First-principles data

At the r2SCAN+rVV10 level, a sheet of WSnS4 (Cm, #8) (3 layers thick) (remark: doubtful: the result may have an error that comes from the set-up or the analysis) shows a work function of 6.04 eV.
According to r2SCAN+rVV10+SOC, a (110) slab of AuCuSi (F-43m, #216) (t_film = 8.1 Å) has a work function of 4.73 eV.
At the GGA-PBEsol level, a (0001) slab of Ca2RuZn6 (P-3m1, #164) (t_film = 5.8 Å) shows a work function of 3.94 eV.
At the WC level, the (101) surface of FeBi2 (I4/mcm) (10.9 Å film) shows a work function of 3.93 eV.
At the MVS level, a (001) slab of Hf2RuAu6 (C2/m, #12) (t_film = 18.5 Å) shows a work function of 4.41 eV.
At the r2SCAN+rVV10 level, a (100) slab of BaCoO3 (Cmcm, #63) (t_film = 8.5 Å) shows a work function of 4.83 eV.
At the GGA-PBEsol level, the (010) surface of Ni7Al3 (C2/m) (3.6 Å film) shows a work function of 4.77 eV.
According to GGA-PBEsol, a (001) slab of MgY2 (Cmcm, #63) (t_film = 10.8 Å) has a work function of 3.46 eV.
According to GGA-PBEsol, a (100) slab of LaCuAuGe2 (I-4m2, #119) (t_film = 6.4 Å) has a work function of 3.99 eV.
According to GGA-PBEsol, a (10-10) slab of La3RhPt2Sn3 (P-62m, #189) (t_film = 6.6 Å) has a work function of 2.80 eV.
According to HSE, a (100) slab of Zr6MoRh (I4/mmm, #139) (t_film = 9.3 Å) has a work function of 3.94 eV.
At the r²SCAN level, a (10-10) slab of Ca3Pd2In3Ge (P-62m, #189) (t_film = 13.1 Å) shows a work function of 3.08 eV.
According to r2SCAN+SOC, a (11-20) slab of La2IrAg (R-3m, #166) (t_film = 8.4 Å) has a work function of 3.20 eV.
At the r²SCAN level, a (10-10) slab of Ti6CuTe2 (P-62m, #189) (t_film = 18.3 Å) shows a work function of 3.72 eV.
At the MS1 level, a (110) slab of α-CeC2 (t_film = 13.1 Å) shows a work function of 2.43 eV. Experiment gives CeC2 (I4/mmm) a work function of 2.49 eV.
According to optB86b-vdW, a (001) film of Sc2TaNbGe2 (~15 Å thick, outermost Sc replaced by Hf) has a work function of 3.30 eV.
According to GGA-PBEsol, the (10-11) surface of La4Ga2Al (R-3m) (4.4 Å film) has a work function of 2.50 eV.
At the GGA-PBEsol level, a (10-10) slab of LaCuGa (P-62m, #189) (t_film = 18.2 Å) shows a work function of 2.81 eV.
According to GGA-PBEsol, a (110) slab of Sr4Mg3Al (P4/mmm, #123) (t_film = 8.6 Å) has a work function of 2.90 eV.
At the GGA-PBEsol level, a (101) slab of YbPb (P4/mmm, #123) (t_film = 11.0 Å) shows a work function of 3.66 eV.
According to r²SCAN, a sheet of GeTiTe3 has a work function of 4.85 eV.
At the GGA-PBEsol level, a (11-20) slab of Cu7Al (R-3m, #166) (t_film = 6.4 Å) shows a work function of 4.43 eV.
At the r²SCAN level, a (001) film of Y3Cu2Zn4 (around 8 Å in thickness, indices relative to the ordered structure's axes) shows a work function of 3.71 eV.
According to vdW-DF3-opt1, the (100) surface of NbPd7 (I4/mmm) (3.9 Å film) has a work function of 5.19 eV.
At the optPBE-vdW level, a (11-20) slab of Mg2Pd3Sn2 (R3m, #160) (t_film = 11.2 Å) shows a work function of 4.41 eV.
According to HSE, the (0001) surface of Nb3W (R-3m) (4.6 Å film) has a work function of 3.48 eV.
At the GGA-PBEsol level, a (311) slab of L12 Fe3Ga (t_film = 5.4 Å) shows a work function of 4.41 eV.
At the r²SCAN level, a (110) slab of Y8IrZn2 (C2/m, #12) (t_film = 14.5 Å) shows a work function of 3.08 eV.
According to r²SCAN, a (100) slab of FeNbGe2 (P4/nmm, #129) (t_film = 5.4 Å) (remark: doubtful) has a work function of 4.43 eV.
At the PBEsol+D3(BJ) level, the (11-20) surface of Mg7In2 (P-31m) (8.3 Å film) (remark: doubtful: the cells may differ in a second way, such as a distortion that only some of them made, so their differences needn't come from the stated change) shows a work function of 3.69 eV.
According to TASK, a (010) slab of Sc6Sb3AsSe2 (C2/m, #12) (t_film = 17.7 Å) has a work function of 3.16 eV.
At the GGA-PBEsol level, a (110) slab of ordered TaW0.5Mo0.5 (P4mm, #99) (t_film = 9.0 Å) shows a work function of 4.74 eV.